As1 Ba4 Bi1 Hg2 Sb2 (Pm)
functional: r2SCAN
remark: doubtful: the cell and its end members may not have kept one structure
excess enthalpy over a mechanical mixture of P21/m Ba$_2$HgAsSb and P21/m Ba$_2$HgBiSb: 27.70 meV atom⁻¹

Al1 B1 Ga3 Sb5 (Imm2)
functional: PBEsol
formation energy per atom: 0.1 eV atom⁻¹

Ag2 Pd1 Pt5 (Immm), -0.8% uniaxial strain along [001]
functional: rMS-RPBEl
N(E) within ~0.2 eV of E$_F$: 0.946 states/eV per atom
elastic strain energy: 0.480 meV atom⁻¹
uniaxial normal stress (compression negative): -1.220 GPa

As1 B1 In3 Sb3 (Pm)
functional: MACE-MPA-0 (machine-learned potential)
remark: without LO-TO splitting
highest phonon wavenumber at q = 0 (without LO–TO splitting): 423 cm-1

ordered VCoSi$_{0.25}$Ge$_{0.75}$ (P$\bar{4}$3m), at 8 GPa
functional: revM11
calculated direct gap E$_g$,dir: 6.460 eV

O8 Ta1 Ti2 Y1 (I$\bar{4}$m2)
functional: PBEsol
bulk modulus: 196 GPa

Cu2Al (I4/mmm)
functional: SevenNet-0 (machine-learned potential)
formation energy per atom: -0.2 eV atom⁻¹
observed: Cu2Al (γ): formation enthalpy -68.9 kJ/mol

P1 Pt1 Ru1 (F$\bar{4}$3m)
functional: BLYP
remark: without LO-TO splitting
highest phonon wavenumber at q = 0 (without LO–TO splitting): 267 cm-1

ordered K$_{0.5}$Na$_{0.5}$AgSe (P$\bar{3}$m1)
functional: PET-OMAD-S (machine-learned potential)
formation energy per atom: -0.6 eV atom⁻¹

Al2 Ga1 In1 N1 Sb3 (Amm2)
functional: r2SCAN
calculated band-gap energy: 0.3 eV

ordered Mg$_{0.4}$Zn$_{0.6}$S$_{0.2}$Se$_{0.8}$ (R3m)
functional: M06-SX
calculated band-gap energy: 2.8 eV

Ag1 Br3 Pb1 (Pm)
functional: HSEsol
calculated band-gap energy: 3.3 eV